{"compound": "Ba2Mg6In", "space_group": "C2/m", "system": "Sr substituting for Ba, 1 in 8", "method": "SOGGA", "density of states within about 0.4 eV of the Fermi energy [states/eV per atom]": 0.634}
{"compound": "orthorhombic CoNi2Cu3Al6", "space_group": "Cmmm", "system": "Al-site Cd (8-fold site), 4.17% Cd doping", "method": "DFT-HSE06", "density of states within about 0.4 eV of the Fermi energy [states/eV per atom]": 0.212, "spin polarization P close to the Fermi level [%]": -7.94, "net spin magnetic moment per cell [μB]": 4.262, "maximum atom-resolved spin moment [μB]": 1.368}
{"compound": "D024 TiPt3", "space_group": "P63/mmc", "method": "GAM", "density of states within about 0.4 eV of the Fermi energy [states/eV per atom]": 0.532}
{"compound": "monoclinic SrCaPtCuAl4", "space_group": "Pm", "method": "DFT-r2SCAN", "density of states within about 0.4 eV of the Fermi energy [states/eV per atom]": 0.395, "mixing energy relative to Sr2PtCuAl4 and Ca2PtCuAl4 in the Amm2 structure [meV atom⁻¹]": 9.473}